With r2SCAN+rVV10, we obtain for the band of the rock of CH3 bonded to C (the highest in wavenumber of 3 such; one mode per cell) at the reacting site after the step O-HfCl3* + iPrOH → O-HfCl2(OiPr)* + HCl (earlier: HfCl4 binds at O-H and loses Cl as HCl) on hydroxylated (101) face of α-cristobalite SiO₂ with 4.9 OH nm⁻² present as single silanols (1.6 nm² cell) (remark: such values missed their lab check in r2SCAN+rVV10; the product may have lower forms) a harmonic vibrational frequency of 1183 cm^-1 and an ω_harm (D in place of H) of 1008 cm^-1.